Computed values

[r²SCAN] Y2PdGa7 [P4mm, tetragonal]: interband ε2 (3 eV) = 18, interband ε2 (5 eV) = 8.2
[r²SCAN] TaAl2 [Cmcm, orthorhombic]: interband ε2 (0.5 eV) = 36, interband ε2 (0.75 eV) = 32, interband ε2 (1 eV) = 27, interband ε2 (1.25 eV) = 21, interband ε2 (1.5 eV) = 19, interband ε2 (2 eV) = 20
[r²SCAN] Mg3PdAu4 [P4/mmm, tetragonal]: interband ε2 (0.5 eV) = 111, interband ε2 (0.75 eV) = 55, interband ε2 (1 eV) = 22, interband ε2 (1.25 eV) = 15, interband ε2 (1.5 eV) = 15, interband ε2 (2 eV) = 9.6
[r²SCAN+U] Cr2TaO6 [P-31m, trigonal]: interband ε2 (0.5 eV) = 7.5, interband ε2 (0.75 eV) = 6.3, interband ε2 (1 eV) = 3.3, interband ε2 (1.25 eV) = 0.91, interband ε2 (1.5 eV) = 0.41, interband ε2 (2 eV) = 1.3
[r²SCAN] ScAgZnGa [F-43m]: interband ε2 (0.5 eV) = 16, interband ε2 (0.75 eV) = 19, interband ε2 (1 eV) = 20, interband ε2 (1.25 eV) = 20, interband ε2 (1.5 eV) = 26, interband ε2 (2 eV) = 19
[r²SCAN] MgZrPd2Ga2 [P-3m1]: interband ε2 (0.5 eV) = 54, interband ε2 (0.75 eV) = 22, interband ε2 (1 eV) = 15, interband ε2 (1.25 eV) = 10, interband ε2 (1.5 eV) = 12, interband ε2 (2 eV) = 13
[r²SCAN] La2Pt4AgGe3 [P-4m2, tetragonal]: interband ε2 (0.5 eV) = 58, interband ε2 (0.75 eV) = 42, interband ε2 (1 eV) = 28, interband ε2 (1.25 eV) = 20, interband ε2 (1.5 eV) = 17, interband ε2 (2 eV) = 13
[r²SCAN] NiPd3Sb2 [Cmc2_1, orthorhombic]: interband ε2 (3 eV) = 10, interband ε2 (5 eV) = 7.9
[r²SCAN] Sr3AgIn [Cmcm, orthorhombic]: interband ε2 (0.5 eV) = 67, interband ε2 (0.75 eV) = 35, interband ε2 (1 eV) = 23, interband ε2 (1.25 eV) = 18, interband ε2 (1.5 eV) = 14, interband ε2 (2 eV) = 6.6
[r²SCAN] TiCoPtIn [F-43m, cubic]: interband ε2 (0.5 eV) = 0.13, interband ε2 (0.75 eV) = 1.1, interband ε2 (1 eV) = 22, interband ε2 (1.25 eV) = 27, interband ε2 (1.5 eV) = 17, interband ε2 (2 eV) = 26
[r²SCAN] Pd2InGa5 [Immm]: interband ε2 (3 eV) = 12, interband ε2 (5 eV) = 7.1
[r²SCAN] CaAg2Au8 [C2/m, monoclinic]: interband ε2 (3 eV) = 7.4, interband ε2 (5 eV) = 4.9
[r²SCAN] Rh2Pd2Pt [Cmcm]: interband ε2 (0.5 eV) = 268, interband ε2 (0.75 eV) = 118, interband ε2 (1 eV) = 59, interband ε2 (1.25 eV) = 43, interband ε2 (1.5 eV) = 35, interband ε2 (2 eV) = 23
[r²SCAN] LaZrS3 [Cmcm]: interband ε2 (3 eV) = 3.3, interband ε2 (5 eV) = 7.0
[r²SCAN] La6C2O3N [C2/m, monoclinic]: interband ε2 (0.5 eV) = 1.5, interband ε2 (0.75 eV) = 0.66, interband ε2 (1 eV) = 3.1, interband ε2 (1.25 eV) = 4.5, interband ε2 (1.5 eV) = 4.8, interband ε2 (2 eV) = 3.9
[r²SCAN] Sr2Zn3In5 [P-4m2, tetragonal]: interband ε2 (0.5 eV) = 42, interband ε2 (0.75 eV) = 29, interband ε2 (1 eV) = 19, interband ε2 (1.25 eV) = 19, interband ε2 (1.5 eV) = 27, interband ε2 (2 eV) = 26
[r²SCAN+rVV10] BiRh2Te3 [P-3m1, trigonal]: interband ε2 (3 eV) = 15, interband ε2 (5 eV) = 6.2
[r²SCAN] dichromium carbide (Cr2C) [P-31m, trigonal]: interband ε2 (0.5 eV) = 40, interband ε2 (0.75 eV) = 42, interband ε2 (1 eV) = 34, interband ε2 (1.25 eV) = 37, interband ε2 (1.5 eV) = 38, interband ε2 (2 eV) = 29
[r²SCAN] Ca2Co2RhIr2B4 [Fmmm, orthorhombic]: interband ε2 (0.5 eV) = 32, interband ε2 (0.75 eV) = 30, interband ε2 (1 eV) = 30, interband ε2 (1.25 eV) = 29, interband ε2 (1.5 eV) = 23, interband ε2 (2 eV) = 17
[r²SCAN] Ti6C3O2N [C2/m]: interband ε2 (0.5 eV) = 103, interband ε2 (0.75 eV) = 49, interband ε2 (1 eV) = 19, interband ε2 (1.25 eV) = 14, interband ε2 (1.5 eV) = 12, interband ε2 (2 eV) = 5.8
[r²SCAN] MgAg4Sn [C2/m, monoclinic]: interband ε2 (3 eV) = 7.0, interband ε2 (5 eV) = 3.7
[r²SCAN] TaRuP [Pnma, orthorhombic]: interband ε2 (0.5 eV) = 28, interband ε2 (0.75 eV) = 24, interband ε2 (1 eV) = 27, interband ε2 (1.25 eV) = 32, interband ε2 (1.5 eV) = 34, interband ε2 (2 eV) = 29
[r²SCAN] RuPd2Pt2 [R-3m]: interband ε2 (0.5 eV) = 191, interband ε2 (0.75 eV) = 143, interband ε2 (1 eV) = 80, interband ε2 (1.25 eV) = 53, interband ε2 (1.5 eV) = 39, interband ε2 (2 eV) = 23
[r²SCAN] LaPd8Cu4 [I4/mmm, tetragonal]: interband ε2 (0.5 eV) = 67, interband ε2 (0.75 eV) = 48, interband ε2 (1 eV) = 34, interband ε2 (1.25 eV) = 27, interband ε2 (1.5 eV) = 25, interband ε2 (2 eV) = 20